Computed values

crystal; space group; case; functional; remark; result
cubic ordered PbSe0.5Te0.5; Fd-3m; -; r2SCAN+rVV10; doubtful: it includes the strain energy of another functional's geometry; relative energy vs. P4/mmm ordering -30.39 meV/atom
Ce3Ni2B2N3; I4/mmm; -0.5% biaxial strain in the (001) plane; HISS; -; density of states N(E) averaged over approximately E_F ± 0.2 eV 0.481 states/eV per atom
trigonal SnAl2MgO6; P-3m1; -; r2SCAN+D3(BJ); -; V/N 11.0 A^3/atom
tetragonal PdTi; P4/nmm; at the lattice parameters of TiAg; PBEsol+DMFT; -; "largest long-lived d-shell local moment in the paramagnetic state 0.208 μ_B; maximum equal-time d-shell moment 1.654 μ_B; mass enhancement factor 1.199"